{"formula": "Ca₂PtZn", "sg": "Amm2", "xc": "hybrid DFT (HSE06)", "density of states within about 0.2 eV of the Fermi level [states/eV per atom]": 0.429, "mean Fermi velocity [10⁵ m/s]": 5.775, "shear modulus (Hill average) [GPa]": 20.52, "Young's modulus (Hill average) [GPa]": 53.35, "Poisson's ratio (Hill average)": 0.300, "longitudinal speed of sound in a polycrystal [km/s]": 3.566}
{"formula": "LuSc₂Sn₃O₆", "sg": "C2/m", "xc": "SevenNet-l3i5 (machine-learned potential)", "shear modulus (Hill average) [GPa]": 52.01, "Young's modulus (Hill average) [GPa]": 135.3, "highest zone-centre vibration of the computed cell [cm⁻¹]": 563.0, "energy of mixing from ScSnO2 and LuSnO2 in the R-3m structure [meV/atom]": -1.291, "Poisson's ratio (Hill average)": 0.301, "longitudinal speed of sound in a polycrystal [km/s]": 5.364}
{"formula": "Si3C", "sg": "P3m1", "xc": "hybrid DFT (HSE06)", "volume [Å³ per atom]": 14.7}
{"formula": "Cu₂InGaO₄", "sg": "C2/m", "xc": "PBEsol+U", "volume [Å³ per atom]": 12.4}